HISS gives an Y-on-Si substitution (Y_Si) in 4H-SiC (at the k site of Si, total magnetic moment 1 μ_B for q = 0 and 0 μ_B for q = -1) (remark: this method missed its lab check) a transition level above valence band (0/-1) of 1.05 eV and a transition level below conduction band (0/-1) of 2.63 eV. r²SCAN with HSE06 band edges gives F on S's site in zinc-blende ZnS in F-43m (remark: the host's gap may be too narrow; this method missed its lab check) a transition level above valence band (+1/-1) of 2.54 eV and a transition level below conduction band (+1/-1) of 0.83 eV. r2SCAN meta-GGA gives an In-on-P antisite defect (In_P) in In1 P1 (lowest-energy configuration for each charge state) (remark: the spin is unsure) a transition level above valence band (0/-1) of 0.77 eV, a pressure coefficient of the transition level's height above the valence band (0/-1) of -1 meV/GPa and a pressure coefficient of the transition level's depth below the conduction band (0/-1) of 86 meV/GPa. HSE06 hybrid DFT gives Co_Hf point defect in suspended monolayer 1T-HfSe₂ (remark: depends on the cell's size; such values missed their lab check) a transition level above valence band (0/-1) of 0.23 eV, a transition level below conduction band (0/-1) of 1.13 eV and a transition level relative to the vacuum level (0/-1) of -5.91 eV.